CsRbCdPb (space group P21/m) by r2SCAN meta-GGA -> effective mass of electrons along the crystallographic b axis 0.42 m_e, electron m* at 7° relative to [10−1] 0.61 m_e, electron m* at 3° relative to [101] 1.1 m_e
Li2CuBr3 (space group Imm2) by r2SCAN meta-GGA -> a-axis electron effective mass 0.32 m_e, conduction-band effective mass along c 0.38 m_e, effective mass of electrons along the crystallographic b axis 0.39 m_e
LiIn2AsO6 (space group R3, no. 146) by r2SCAN meta-GGA -> m_e* (∥ ab) 0.29 m_e, conduction-band effective mass along c 0.30 m_e
Si(SeO3)2 (space group P21/c, no. 14) by r2SCAN meta-GGA -> electron mass 2° off the c-axis 0.90 m_e, effective mass of conduction electrons along a direction inclined 2° to the reciprocal lattice vector a* 4.0 m_e, effective mass of electrons along the crystallographic b axis 5.9 m_e
RbKNaBr3 (space group P21/m, no. 11) by r2SCAN+rVV10 -> effective mass of electrons along the crystallographic b axis 0.38 m_e, conduction-band effective mass at 22° from the a axis 0.39 m_e, electron m* at 4° relative to [101] 0.40 m_e
SiO2 (space group C2/c, no. 15) by r2SCAN meta-GGA -> effective mass of electrons along the crystallographic b axis 0.56 m_e, conduction-band effective mass at 16° from the a axis 0.57 m_e, electron mass 16° off the ab-plane normal 0.59 m_e [measured: SiO2 (amorphous): electron mass 0.5 m_e (film, tunnelling effective mass, thermally grown thin oxide, Fowler-Nordheim tunnelling)]
Yb3B5O12 (space group Pmna) by r2SCAN meta-GGA -> effective mass of electrons along the crystallographic b axis 38 m_e
HfSe2S (space group P21/m, no. 11) by r2SCAN+rVV10 -> conduction-band effective mass at 2° from the a axis 0.11 m_e, electron mass 2° off the ab-plane normal 5.5 m_e, effective mass of electrons along the crystallographic b axis 5.5 m_e
CsRb2CuO2 (space group I4/mmm, no. 139) by r2SCAN+rVV10 -> m_e* (∥ ab) 0.61 m_e, conduction-band effective mass along c 0.36 m_e
K3V5O14 (space group P31m, no. 157) by r2SCAN meta-GGA -> m_e* (∥ ab) 1.4 m_e
TlHSeO3 (space group P-1) by r2SCAN meta-GGA -> electron m* at 3° relative to [011] 0.52 m_e, effective mass of conduction electrons along a direction inclined 11° to the reciprocal lattice vector a* 0.78 m_e, electron m* at 15° relative to [01−1] 0.93 m_e
K6PaO6 (space group R-3, no. 148) by r2SCAN meta-GGA -> m_e* (∥ ab) 18 m_e, conduction-band effective mass along c 29 m_e
AgMg2F5 (space group Cmcm, no. 63) by r2SCAN meta-GGA -> a-axis electron effective mass 0.53 m_e, conduction-band effective mass along c 0.60 m_e, effective mass of electrons along the crystallographic b axis 0.64 m_e
K2Mg3SiP4 (space group C222, no. 21) by r2SCAN meta-GGA -> a-axis electron effective mass 0.38 m_e, conduction-band effective mass along c 0.38 m_e, effective mass of electrons along the crystallographic b axis 6.1 m_e
UCl2F2 (space group C2/m) by r2SCAN+rVV10 -> effective mass of electrons along the crystallographic b axis 16 m_e, conduction-band effective mass at 5° from the a axis 24 m_e
NbAsO4 (space group P21, no. 4) by r2SCAN meta-GGA -> effective mass of electrons along the crystallographic b axis 0.83 m_e, electron mass 4° off the c-axis 1.9 m_e, effective mass of conduction electrons along a direction inclined 4° to the reciprocal lattice vector a* 11 m_e
Ag3AsSe3 (space group R3c, no. 161) by r2SCAN meta-GGA -> m_e* (∥ ab) 0.44 m_e, conduction-band effective mass along c 0.45 m_e
Ba3NbF10 (space group Cmcm, no. 63) by r2SCAN meta-GGA -> effective mass of electrons along the crystallographic b axis 7.1 m_e, a-axis electron effective mass 9.7 m_e, conduction-band effective mass along c 23 m_e
La4Co3O9 (space group Pnma, no. 62) by r2SCAN+U -> conduction-band effective mass along c 1.2 m_e, a-axis electron effective mass 1.4 m_e, effective mass of electrons along the crystallographic b axis 11 m_e
Sr2YOsO6 (space group P21/c, no. 14) by r2SCAN meta-GGA -> effective mass of electrons along the crystallographic b axis 0.58 m_e, a-axis electron effective mass 0.70 m_e
CsLaCdBr6 (space group P-31c, no. 163) by r2SCAN+rVV10 -> m_e* (∥ ab) 0.85 m_e, conduction-band effective mass along c 4.8 m_e
K3NaOsO6 (space group R-3c, no. 167) by r2SCAN meta-GGA -> m_e* (∥ ab) 46 m_e, conduction-band effective mass along c 1.4 m_e
Ba3P2O2S6 (space group P-3m1, no. 164) by r2SCAN+rVV10 -> m_e* (∥ ab) 0.41 m_e, conduction-band effective mass along c 1.4 m_e
NaRhF4 (space group P21/c) by r2SCAN meta-GGA -> conduction-band effective mass along c 1.1 m_e, effective mass of electrons along the crystallographic b axis 16 m_e